Relaxed structures from a DFT study of these cases:
- C on Si's site with added H near the interface of pseudomorphic Si0.75Ge0.25 on Si(001)
- C on Si's site near the interface of pseudomorphic Si0.75Ge0.25 on Si(001)

They can include metastable forms and reference structures, such as a clean host or a free molecule. Learned potentials proposed many of the starting structures, and made any amorphous part.

A periodic cell (CGe30HSi209, net moment 1 μB), relaxed in r2SCAN:
241
Lattice="12.174 0 0 0 12.174 0 0 0 32.9198" pbc="T T T"
Si 7.921 0.604 0.688
Si 11.571 1.857 0.691
Si 3.045 3.036 0.71
Si 6.688 4.291 0.69
Ge 10.351 5.478 0.715
Si 1.837 6.688 0.708
Si 5.478 7.932 0.704
Ge 9.129 9.14 0.714
Ge 0.635 10.314 0.69
Si 4.275 11.57 0.714
Ge 0.013 0.028 2.089
Si 3.66 1.218 2.082
Ge 7.31 2.446 2.085
Si 10.97 3.634 2.107
Si 2.409 4.852 2.062
Si 6.108 6.112 2.056
Si 9.752 7.311 2.12
Si 1.231 8.483 2.108
Si 4.858 9.741 2.088
Si 8.474 10.981 2.09
Ge 4.249 5.498 3.44
Si 7.911 6.712 3.441
Si 1.862 0.612 3.47
Si 5.469 1.799 3.465
Si 9.161 3.032 3.479
Si 0.603 4.277 3.462
Si 11.58 7.897 3.478
Si 3.039 9.137 3.468
Si 6.67 10.354 3.465
Ge 10.306 11.571 3.5
Si 6.082 0.003 4.844
Si 3.606 7.317 4.844
Si 7.289 8.516 4.797
Si 10.966 9.71 4.833
Si 2.459 10.974 4.828
Si 9.713 1.245 4.898
Ge 1.203 2.435 4.873
Ge 4.863 3.627 4.881
Ge 8.526 4.878 4.859
Si 12.172 6.077 4.86
Si 7.879 0.64 6.23
Si 1.814 6.681 6.229
Ge 5.471 7.879 6.21
Ge 9.127 9.081 6.21
Ge 0.612 10.367 6.227
Si 4.253 11.613 6.206
Si 11.524 1.828 6.276
Si 3.022 3.048 6.288
Si 6.699 4.251 6.27
Si 10.374 5.465 6.258
Si 12.159 0.027 7.646
Si 3.643 1.222 7.626
Si 7.29 2.437 7.63
Si 10.943 3.65 7.649
Si 2.414 4.873 7.63
Si 6.065 6.047 7.636
Si 9.708 7.247 7.627
Si 1.194 8.496 7.587
Ge 4.866 9.779 7.602
Ge 8.524 10.973 7.622
Si 1.816 0.629 8.994
Si 5.461 1.848 8.99
Si 9.108 3.03 9.01
Si 0.599 4.263 9.012
Si 4.242 5.436 8.999
Si 7.888 6.646 8.986
Ge 11.54 7.913 9.009
Ge 2.989 9.14 9.004
Si 6.692 10.346 9.005
Si 10.362 11.574 9.03
Ge 6.093 0.012 10.38
Si 9.716 1.209 10.379
Si 1.235 2.447 10.372
Si 4.839 3.633 10.397
Si 8.46 4.842 10.371
Si 0.006 6.073 10.393
Ge 3.635 7.263 10.412
Ge 7.292 8.499 10.388
Si 10.933 9.758 10.417
Si 2.351 10.982 10.374
Ge 10.3 5.503 11.745
Si 7.929 0.611 11.784
Ge 11.574 1.793 11.761
Si 3.021 3.038 11.786
Si 6.653 4.255 11.769
Si 1.787 6.668 11.803
Si 5.468 7.87 11.801
Si 9.117 9.156 11.786
Si 0.586 10.336 11.777
Ge 4.188 11.576 11.762
Si 7.285 2.431 13.116
Si 9.673 7.331 13.147
Si 1.212 8.518 13.137
Si 3.577 1.214 13.178
Ge 10.935 3.656 13.189
Si 2.422 4.86 13.164
Si 6.046 6.063 13.178
Ge 4.831 9.71 13.179
Si 8.509 10.964 13.165
Si 12.162 12.125 13.178
Ge 5.451 1.821 14.535
Si 9.057 3.04 14.514
Si 0.627 4.257 14.541
Si 7.872 6.696 14.522
Ge 11.527 7.938 14.522
Si 6.682 10.364 14.528
Si 10.338 11.545 14.538
Si 1.793 0.536 14.563
Si 4.211 5.49 14.569
Si 2.985 9.1 14.572
Ge 9.702 1.219 15.918
Ge 1.211 2.41 15.926
Si 4.846 3.674 15.926
Si 8.464 4.852 15.868
Si 7.246 8.527 15.869
Si 10.934 9.757 15.948
Si 6.063 12.144 15.932
Ge 0 6.077 15.95
Si 3.577 7.309 15.968
Si 2.382 10.892 15.969
Si 10.282 5.404 17.234
Si 9.058 9.149 17.223
Si 7.871 0.58 17.313
Si 11.543 1.834 17.324
Si 3.056 3.049 17.305
Si 6.675 4.261 17.278
Si 5.447 7.916 17.271
Si 4.23 11.549 17.284
Si 1.773 6.742 17.416
Si 0.561 10.283 17.389
Si 9.408 7.191 18.397
Si 3.654 1.217 18.65
Si 7.293 2.432 18.643
Si 6.032 6.078 18.633
Si 4.855 9.735 18.646
Si 12.169 0.005 18.659
Si 10.938 3.665 18.669
Si 2.417 4.866 18.662
Si 8.52 10.931 18.663
Si 1.099 8.495 18.92
H 11.04 7.745 19.616
Si 1.816 0.659 20.014
Si 5.479 1.827 20.013
Si 9.133 2.997 20.011
Si 0.567 4.394 20.016
Si 4.231 5.484 20.018
Si 7.843 6.658 20.005
Si 3.05 9.161 20.048
Si 6.69 10.331 20.012
Si 10.4 11.444 20.014
C 11.91 8.035 20.262
Si 0.05 6.379 21.279
Si 11.17 9.546 21.281
Si 6.113 0.002 21.367
Si 9.777 1.147 21.356
Si 1.204 2.521 21.357
Si 4.884 3.665 21.368
Si 8.552 4.857 21.356
Si 3.695 7.332 21.388
Si 7.345 8.515 21.365
Si 2.47 11.013 21.387
Si 10.409 5.572 22.641
Si 9.245 9.092 22.648
Si 7.946 0.599 22.72
Si 11.58 1.84 22.711
Si 3.052 3.067 22.722
Si 6.723 4.266 22.723
Si 1.863 6.741 22.735
Si 5.527 7.922 22.739
Si 0.659 10.357 22.732
Si 4.298 11.59 22.74
Si 10.989 3.71 24.02
Si 8.592 10.929 24.03
Si 0.02 0.015 24.074
Si 3.672 1.242 24.086
Si 7.333 2.436 24.075
Si 2.447 4.891 24.079
Si 6.115 6.089 24.092
Si 9.76 7.308 24.085
Si 1.264 8.549 24.112
Si 4.903 9.751 24.088
Si 1.847 0.618 25.439
Si 5.505 1.84 25.44
Si 9.166 3.08 25.407
Si 0.622 4.277 25.431
Si 4.278 5.491 25.44
Si 7.939 6.701 25.449
Si 11.591 7.926 25.442
Si 6.754 10.344 25.415
Si 10.374 11.574 25.433
Si 3.086 9.148 25.465
Si 6.123 0.001 26.781
Si 9.765 1.243 26.778
Si 1.232 2.448 26.794
Si 4.889 3.662 26.8
Si 8.542 4.873 26.804
Si 0.017 6.097 26.804
Si 3.678 7.312 26.811
Si 7.331 8.529 26.803
Si 10.979 9.751 26.803
Si 2.461 10.975 26.81
Si 7.936 0.628 28.147
Si 11.584 1.838 28.159
Si 3.061 3.053 28.158
Si 6.711 4.268 28.164
Si 10.365 5.483 28.165
Si 1.846 6.705 28.164
Si 5.504 7.919 28.164
Si 9.153 9.143 28.166
Si 0.632 10.358 28.164
Si 4.294 11.576 28.158
Si 0.018 0.01 29.521
Si 3.673 1.228 29.522
Si 7.314 2.439 29.525
Si 10.971 3.658 29.532
Si 2.451 4.877 29.524
Si 6.098 6.091 29.526
Si 9.749 7.309 29.523
Si 1.236 8.531 29.526
Si 4.89 9.744 29.519
Si 8.539 10.975 29.519
Si 1.844 0.615 30.884
Si 5.488 1.835 30.897
Si 9.137 3.046 30.888
Si 0.629 4.269 30.888
Si 4.27 5.486 30.894
Si 7.919 6.704 30.884
Si 11.577 7.914 30.877
Si 3.068 9.133 30.885
Si 6.708 10.361 30.881
Si 10.365 11.581 30.881
Si 8.505 4.871 32.238
Si 0.027 6.101 32.244
Si 7.286 8.524 32.239
Si 10.961 9.741 32.219
Si 2.48 10.966 32.238
Si 6.094 0.003 32.256
Si 9.75 1.223 32.258
Si 1.23 2.44 32.251
Si 4.866 3.659 32.262
Si 3.659 7.309 32.264

A periodic cell (CGe30HSi209, charge +1), relaxed in HSE06:
241
Lattice="12.174 0 0 0 12.174 0 0 0 32.9198" pbc="T T T"
Si 7.904 0.597 0.682
Si 11.553 1.853 0.686
Si 3.028 3.028 0.707
Si 6.669 4.285 0.684
Ge 10.333 5.471 0.71
Si 1.819 6.681 0.705
Si 5.458 7.923 0.7
Ge 9.109 9.133 0.709
Ge 0.619 10.306 0.688
Si 4.259 11.562 0.711
Si 6.101 6.109 2.05
Ge 0.006 0.026 2.085
Si 3.654 1.214 2.078
Ge 7.305 2.443 2.08
Si 10.965 3.631 2.104
Si 2.401 4.848 2.058
Si 9.747 7.309 2.117
Si 1.226 8.477 2.106
Si 4.85 9.737 2.084
Si 8.464 10.979 2.085
Ge 4.245 5.497 3.437
Si 7.907 6.711 3.434
Si 1.861 0.61 3.466
Si 5.465 1.796 3.46
Si 9.161 3.028 3.476
Si 0.6 4.275 3.459
Si 11.578 7.893 3.476
Si 3.036 9.136 3.466
Si 6.664 10.353 3.459
Ge 10.3 11.569 3.497
Si 6.089 0.004 4.84
Si 3.611 7.321 4.842
Si 7.295 8.518 4.788
Si 10.976 9.71 4.828
Si 2.469 10.976 4.825
Si 9.721 1.246 4.898
Ge 1.211 2.436 4.872
Ge 4.87 3.627 4.878
Ge 8.535 4.88 4.853
Si 0.007 6.078 4.857
Si 7.888 0.645 6.226
Si 1.825 6.683 6.228
Ge 5.483 7.887 6.208
Ge 9.137 9.08 6.203
Ge 0.623 10.371 6.226
Si 4.264 11.621 6.204
Si 11.537 1.826 6.276
Si 3.033 3.051 6.29
Si 6.711 4.254 6.266
Si 10.387 5.464 6.253
Si 3.664 1.229 7.627
Si 7.31 2.444 7.626
Si 10.965 3.652 7.644
Si 2.436 4.88 7.63
Si 6.087 6.054 7.628
Si 9.73 7.248 7.62
Si 1.217 8.501 7.586
Ge 4.892 9.794 7.605
Ge 8.549 10.981 7.616
Si 0.008 0.031 7.652
Si 1.845 0.633 9
Si 5.485 1.862 8.988
Si 9.135 3.031 9.002
Si 0.621 4.267 9.006
Si 4.271 5.447 8.994
Si 7.914 6.649 8.976
Ge 11.563 7.918 9.006
Ge 3.016 9.147 9.006
Si 6.724 10.366 9.01
Si 10.385 11.58 9.033
Ge 6.14 0.043 10.39
Si 9.742 1.217 10.38
Si 1.264 2.457 10.367
Si 4.879 3.653 10.392
Si 8.499 4.847 10.356
Si 0.039 6.079 10.388
Ge 3.675 7.272 10.416
Ge 7.333 8.508 10.378
Si 10.965 9.766 10.417
Si 2.396 10.99 10.386
Ge 10.333 5.513 11.739
Si 7.97 0.647 11.816
Ge 11.601 1.801 11.759
Si 3.054 3.063 11.765
Si 6.707 4.261 11.76
Si 1.823 6.672 11.797
Si 5.523 7.873 11.8
Si 9.151 9.168 11.787
Si 0.621 10.348 11.774
Ge 4.247 11.582 11.774
Si 9.71 7.343 13.145
Si 1.257 8.528 13.121
Si 3.634 1.251 13.15
Si 7.35 2.482 13.158
Ge 10.967 3.668 13.19
Si 2.456 4.868 13.162
Si 6.129 6.068 13.166
Ge 4.931 9.715 13.195
Si 8.546 10.976 13.168
Si 0.02 12.132 13.174
Si 1.84 0.596 14.511
Ge 5.493 1.843 14.536
Si 0.656 4.261 14.542
Si 4.293 5.465 14.516
Si 7.933 6.707 14.55
Ge 11.572 7.953 14.508
Si 3.048 9.111 14.534
Si 10.363 11.56 14.537
Si 9.118 3.112 14.585
Si 6.777 10.348 14.596
Ge 9.725 1.229 15.923
Ge 1.238 2.418 15.938
Si 4.89 3.691 15.939
Ge 0.008 6.086 15.941
Si 3.732 7.311 15.87
Si 10.947 9.758 15.933
Si 2.493 10.96 15.87
Si 6.11 12.164 15.927
Si 8.556 4.939 15.975
Si 7.393 8.511 15.959
Si 0.613 10.435 17.228
Si 7.889 0.603 17.318
Si 11.559 1.826 17.33
Si 3.083 3.07 17.313
Si 6.718 4.282 17.295
Si 1.921 6.656 17.253
Si 5.526 7.915 17.271
Si 4.273 11.583 17.274
Si 10.363 5.534 17.411
Si 9.209 9.095 17.39
Si 1.669 8.69 18.324
Si 4.911 9.754 18.607
Si 12.169 0.004 18.685
Si 3.661 1.228 18.653
Si 7.301 2.441 18.658
Si 10.949 3.648 18.675
Si 2.452 4.879 18.694
Si 6.114 6.1 18.655
Si 8.517 10.949 18.655
Si 9.877 7.35 18.91
H 12.14 8.106 19.587
Si 1.815 0.668 20.012
Si 5.478 1.828 20.02
Si 9.132 2.997 20.029
Si 0.553 4.381 20.02
Si 4.286 5.493 20.024
Si 6.703 10.335 20.031
Si 10.363 11.436 20.022
Si 7.922 6.683 20.053
Si 3.109 9.182 20.056
C 11.275 7.816 20.224
Si 11.979 6.293 21.273
Si 10.921 9.459 21.272
Si 9.743 1.136 21.367
Si 1.174 2.51 21.366
Si 4.849 3.649 21.38
Si 8.488 4.825 21.391
Si 3.619 7.297 21.379
Si 7.259 8.495 21.398
Si 2.395 11.001 21.375
Si 6.069 12.165 21.374
Si 7.9 0.587 22.73
Si 11.544 1.816 22.717
Si 3.01 3.057 22.725
Si 6.664 4.243 22.748
Si 10.303 5.486 22.725
Si 1.713 6.741 22.659
Si 9.102 9.088 22.73
Si 0.545 10.263 22.654
Si 4.236 11.568 22.735
Si 5.431 7.909 22.752
Si 2.364 4.9 24.036
Si 12.138 12.126 24.03
Si 3.62 1.223 24.083
Si 7.284 2.415 24.091
Si 10.936 3.65 24.07
Si 6.051 6.077 24.097
Si 9.692 7.283 24.113
Si 1.195 8.524 24.093
Si 4.84 9.742 24.099
Si 8.515 10.936 24.08
Si 1.787 0.578 25.413
Si 5.451 1.816 25.443
Si 9.11 3.043 25.438
Si 0.579 4.259 25.434
Si 4.2 5.484 25.42
Si 11.536 7.906 25.446
Si 6.681 10.336 25.442
Si 10.333 11.557 25.438
Si 7.871 6.683 25.468
Si 3.018 9.13 25.455
Si 9.724 1.215 26.797
Si 1.189 2.418 26.779
Si 4.829 3.652 26.783
Si 8.491 4.855 26.813
Si 12.147 6.08 26.806
Si 3.624 7.3 26.804
Si 7.279 8.517 26.815
Si 10.937 9.734 26.806
Si 2.41 10.957 26.805
Si 6.066 12.165 26.801
Si 3.016 3.029 28.148
Si 7.893 0.606 28.156
Si 11.548 1.825 28.16
Si 6.655 4.252 28.158
Si 10.321 5.469 28.166
Si 1.802 6.691 28.164
Si 5.452 7.904 28.164
Si 9.11 9.13 28.168
Si 0.589 10.344 28.166
Si 4.24 11.56 28.164
Si 12.162 0 29.521
Si 3.635 1.216 29.523
Si 7.275 2.427 29.521
Si 10.939 3.648 29.53
Si 2.416 4.86 29.514
Si 6.059 6.077 29.523
Si 9.716 7.298 29.521
Si 1.203 8.52 29.526
Si 4.851 9.731 29.519
Si 8.504 10.96 29.525
Si 1.813 0.606 30.887
Si 5.457 1.822 30.895
Si 9.104 3.036 30.881
Si 0.6 4.259 30.885
Si 4.236 5.471 30.889
Si 7.885 6.692 30.877
Si 11.547 7.904 30.873
Si 3.036 9.12 30.886
Si 6.674 10.347 30.881
Si 10.336 11.573 30.88
Si 1.209 2.434 32.249
Si 8.482 4.863 32.231
Si 0.008 6.094 32.24
Si 7.261 8.513 32.235
Si 10.941 9.734 32.215
Si 2.462 10.958 32.236
Si 9.729 1.218 32.252
Si 4.844 3.65 32.258
Si 3.636 7.298 32.26
Si 6.073 12.168 32.253

A periodic cell (CGe30HSi209, net moment 1 μB), relaxed in HSE06:
241
Lattice="12.174 0 0 0 12.174 0 0 0 32.9198" pbc="T T T"
Si 7.904 0.598 0.68
Si 11.553 1.854 0.685
Si 3.028 3.029 0.706
Si 6.67 4.286 0.682
Ge 10.334 5.472 0.709
Si 1.82 6.681 0.704
Si 5.458 7.923 0.699
Ge 9.11 9.134 0.708
Ge 0.619 10.306 0.686
Si 4.259 11.562 0.71
Si 6.103 6.11 2.05
Ge 0.008 0.027 2.085
Si 3.656 1.215 2.077
Ge 7.306 2.444 2.079
Si 10.966 3.632 2.103
Si 2.402 4.849 2.058
Si 9.748 7.31 2.117
Si 1.227 8.478 2.106
Si 4.851 9.737 2.083
Si 8.465 10.98 2.084
Ge 4.247 5.498 3.437
Si 7.909 6.712 3.434
Si 1.863 0.611 3.466
Si 5.467 1.797 3.46
Si 9.163 3.029 3.476
Si 0.602 4.276 3.459
Si 11.58 7.894 3.476
Si 3.037 9.136 3.466
Si 6.666 10.355 3.458
Ge 10.302 11.57 3.497
Si 6.091 0.005 4.84
Si 3.614 7.323 4.843
Si 7.299 8.52 4.787
Si 10.979 9.711 4.829
Si 2.471 10.977 4.826
Si 9.724 1.248 4.898
Ge 1.215 2.437 4.872
Ge 4.873 3.628 4.879
Ge 8.537 4.882 4.854
Si 0.01 6.079 4.858
Si 7.891 0.646 6.226
Si 1.828 6.684 6.229
Ge 5.487 7.891 6.208
Ge 9.141 9.082 6.204
Ge 0.626 10.371 6.228
Si 4.267 11.622 6.205
Si 11.541 1.826 6.277
Si 3.036 3.053 6.292
Si 6.714 4.256 6.267
Si 10.391 5.466 6.255
Si 3.668 1.23 7.629
Si 7.314 2.445 7.626
Si 10.971 3.654 7.643
Si 2.44 4.883 7.632
Si 6.093 6.059 7.628
Si 9.734 7.251 7.622
Si 1.221 8.502 7.589
Ge 4.895 9.796 7.609
Ge 8.553 10.982 7.618
Si 0.013 0.033 7.655
Si 1.85 0.634 9.003
Si 5.49 1.863 8.99
Si 9.141 3.032 9.001
Si 0.625 4.27 9.008
Si 4.277 5.454 8.993
Si 7.918 6.652 8.978
Ge 11.567 7.92 9.01
Ge 3.019 9.149 9.011
Si 6.729 10.368 9.013
Si 10.389 11.581 9.036
Ge 6.144 0.044 10.395
Si 9.746 1.22 10.381
Si 1.268 2.459 10.369
Si 4.888 3.66 10.387
Si 8.509 4.848 10.355
Si 0.044 6.081 10.393
Ge 3.68 7.274 10.422
Ge 7.338 8.51 10.383
Si 10.97 9.769 10.422
Si 2.4 10.992 10.392
Ge 10.338 5.517 11.745
Si 7.976 0.647 11.819
Ge 11.605 1.802 11.762
Si 3.064 3.075 11.758
Si 6.719 4.261 11.755
Si 1.827 6.677 11.804
Si 5.528 7.877 11.806
Si 9.157 9.169 11.793
Si 0.626 10.349 11.781
Ge 4.253 11.582 11.782
Si 3.643 1.267 13.139
Si 1.263 8.531 13.133
Si 7.356 2.484 13.161
Ge 10.975 3.671 13.194
Si 2.466 4.872 13.165
Si 6.143 6.064 13.159
Si 9.72 7.347 13.156
Ge 4.928 9.713 13.209
Si 8.552 10.978 13.173
Si 0.029 12.137 13.179
Si 1.861 0.606 14.498
Ge 5.498 1.842 14.539
Si 0.661 4.27 14.548
Si 4.312 5.472 14.507
Ge 11.579 7.956 14.525
Si 10.371 11.557 14.541
Si 9.124 3.116 14.588
Si 7.938 6.711 14.553
Si 3.05 9.112 14.553
Si 6.784 10.348 14.6
Ge 9.731 1.231 15.923
Ge 1.244 2.419 15.933
Si 4.891 3.693 15.936
Si 3.725 7.29 15.872
Si 2.478 10.98 15.865
Si 6.107 12.159 15.934
Si 8.559 4.943 15.98
Ge 0.027 6.087 15.96
Si 7.391 8.51 15.97
Si 10.962 9.769 15.952
Si 0.648 10.426 17.219
Si 7.894 0.6 17.316
Si 11.566 1.824 17.332
Si 3.083 3.072 17.316
Si 6.716 4.284 17.296
Si 1.938 6.682 17.252
Si 5.516 7.923 17.274
Si 4.27 11.569 17.276
Si 10.365 5.542 17.415
Si 9.216 9.091 17.394
Si 1.571 8.656 18.385
Si 3.663 1.223 18.646
Si 4.922 9.757 18.634
Si 7.3 2.439 18.655
Si 10.947 3.648 18.672
Si 2.436 4.889 18.678
Si 6.096 6.101 18.653
Si 8.539 10.952 18.657
Si 0.006 12.162 18.669
Si 9.858 7.344 18.927
H 12.085 8.084 19.625
Si 1.816 0.659 20.007
Si 5.476 1.827 20.017
Si 9.131 2.994 20.026
Si 0.547 4.386 20.02
Si 4.265 5.496 20.021
Si 3.115 9.184 20.012
Si 6.725 10.342 20.017
Si 10.382 11.431 20.019
Si 7.901 6.678 20.051
C 11.218 7.796 20.266
Si 11.953 6.286 21.283
Si 10.901 9.447 21.282
Si 9.745 1.13 21.361
Si 1.172 2.506 21.355
Si 4.842 3.652 21.372
Si 8.48 4.822 21.389
Si 3.603 7.316 21.365
Si 7.253 8.499 21.394
Si 2.399 10.979 21.359
Si 6.072 12.162 21.368
Si 1.704 6.739 22.648
Si 0.541 10.258 22.642
Si 7.899 0.586 22.727
Si 11.543 1.813 22.712
Si 3.005 3.055 22.719
Si 6.655 4.24 22.744
Si 10.291 5.473 22.735
Si 5.42 7.907 22.741
Si 9.087 9.089 22.739
Si 4.231 11.565 22.723
Si 2.358 4.901 24.026
Si 12.135 12.119 24.021
Si 3.619 1.22 24.074
Si 7.28 2.413 24.088
Si 10.93 3.64 24.073
Si 6.048 6.079 24.09
Si 9.686 7.28 24.114
Si 1.19 8.522 24.086
Si 4.836 9.742 24.092
Si 8.504 10.937 24.084
Si 1.784 0.576 25.405
Si 5.446 1.814 25.439
Si 9.104 3.037 25.44
Si 0.577 4.257 25.43
Si 4.196 5.483 25.412
Si 11.533 7.904 25.442
Si 3.013 9.129 25.448
Si 6.672 10.336 25.442
Si 10.33 11.555 25.433
Si 7.866 6.681 25.467
Si 9.721 1.21 26.796
Si 1.187 2.416 26.773
Si 4.826 3.652 26.777
Si 8.488 4.853 26.811
Si 12.145 6.079 26.802
Si 3.622 7.299 26.798
Si 7.274 8.517 26.813
Si 10.933 9.732 26.802
Si 2.407 10.955 26.8
Si 6.06 12.165 26.8
Si 3.014 3.028 28.144
Si 7.889 0.603 28.155
Si 11.546 1.824 28.157
Si 6.652 4.25 28.155
Si 10.319 5.468 28.163
Si 1.8 6.69 28.16
Si 5.448 7.903 28.161
Si 9.107 9.129 28.165
Si 0.587 10.343 28.161
Si 4.235 11.559 28.162
Si 12.16 -0.001 29.518
Si 3.633 1.216 29.521
Si 7.273 2.426 29.518
Si 10.938 3.647 29.527
Si 2.415 4.86 29.511
Si 6.057 6.077 29.52
Si 9.714 7.297 29.519
Si 1.202 8.519 29.522
Si 4.849 9.73 29.517
Si 8.502 10.958 29.524
Si 1.812 0.606 30.885
Si 5.455 1.821 30.893
Si 9.104 3.035 30.878
Si 0.599 4.259 30.882
Si 4.234 5.47 30.887
Si 7.883 6.691 30.875
Si 11.546 7.904 30.871
Si 3.034 9.12 30.884
Si 6.672 10.345 30.879
Si 10.335 11.572 30.877
Si 1.209 2.435 32.248
Si 8.482 4.863 32.229
Si 0.009 6.094 32.238
Si 7.261 8.512 32.234
Si 10.941 9.734 32.213
Si 2.462 10.959 32.234
Si 9.729 1.218 32.251
Si 4.844 3.65 32.257
Si 3.636 7.298 32.258
Si 6.073 12.167 32.252
